DFT results

Formula & System & Functional & Remark & Bond length O-H [Å] & Bond length O-Si [Å] & Bond length O-Hf (to the adsorbate) [Å] & Hydrogen-bond length from H to its acceptor (donated to O) [Å] \\
\hline
silanol-terminated SiO$_{2}$ (α-cristobalite, (101) face) with 4.9 single ≡Si–OH sites per nm² & surface O atom (bonded to H and Si, and to Hf of the adsorbate; donating an H bond to O; level with the adsorbate-free surface's top heavy atom) beside the adsorbed product of the step O-HfBr3* + H2S → O-HfBr2(SH)* + HBr (earlier: HfBr4 binds at O-H and loses Br as HBr), adsorbate coverage of 0.61 per nm² & r2SCAN+rVV10 & the product may have lower forms & 0.97 & 1.68 & 2.35 & 2.29 \\